Relaxed structures from a DFT study of the gas-phase ligand exchange WCl5 + Ga(CH3)3 → W(CH3)Cl4 + Ga(CH3)2Cl

They can include metastable forms and fragments. Learned potentials proposed many of the starting structures.

The products' complex (3 C, 5 Cl, 1 Ga, 9 H and 1 W atoms, doublet), relaxed in ωB97X-D3(BJ):
19
pbc="F F F"
W -0.91 1.566 -0.279
Cl -1.789 -0.868 -0.523
Cl -0.163 1.259 -2.392
Cl -1.459 1.407 1.905
Cl -2.904 2.462 -0.851
Cl 1.21 0.515 0.418
Ga 0.283 -1.706 0.164
C 0.023 3.447 -0.238
H -0.307 4.082 -1.073
H 1.12 3.371 -0.23
H -0.308 3.923 0.702
C 1.16 -2.379 -1.441
H 0.682 -3.311 -1.78
H 2.225 -2.584 -1.252
H 1.083 -1.637 -2.249
C 0.051 -2.3 2.006
H -0.551 -3.221 2.043
H -0.467 -1.524 2.589
H 1.024 -2.503 2.48

The reactants' complex (3 C, 5 Cl, 1 Ga, 9 H and 1 W atoms, doublet), relaxed in ωB97X-D3(BJ):
19
pbc="F F F"
W -1.216 2.549 -0.738
Cl 0.972 2.774 -0.438
Cl -1.579 4.64 0.109
Cl -2.755 1.699 0.616
Cl -1.97 3.202 -2.731
Cl -0.86 0.429 -1.648
Ga 0.47 -1.048 0.226
C 0.032 -0.027 1.871
H -1.02 -0.137 2.174
H 0.277 1.047 1.83
H 0.649 -0.446 2.685
C 2.23 -0.784 -0.637
H 2.609 0.244 -0.539
H 2.971 -1.452 -0.165
H 2.196 -1.041 -1.707
C -0.595 -2.663 -0.174
H -1.666 -2.503 0.025
H -0.481 -2.982 -1.222
H -0.265 -3.501 0.463
